According to r²SCAN, defect complex of C_O and H near the interface of amorphous Al₂O₃ on amorphous InGaZnO₄ (6.3 Å into the amorphous InGaZnO4 from interface 2) (remark: one site in one model; one charge is only metastable; the passivant doesn't stay bonded at the defect; includes a wider rearrangement of the stack; an unsure charge correction; the same calculation in HSE06 missed its lab check) has an E_t − E_v (+5/+4), a-InGaZnO₄ of 4.69 eV. At the HSE06-D3(BJ)//r2SCAN+rVV10 level, the reaction O-H* + Si2Cl6 → O-Si(SiCl3)Cl2* + HCl (first ligand exchange; SiCl3 = trichlorosilyl) on amorphous HfO2 with 6.7 OH per nm² (1.19 nm² cell) (remark: not checked against measurements; one patch of a glass that a learned potential made) shows a binding energy of the reactant to the surface (negative if bound) of -1.94 eV and a reaction energy from separated reactants to separated products at the most favorable site found of -1.28 eV.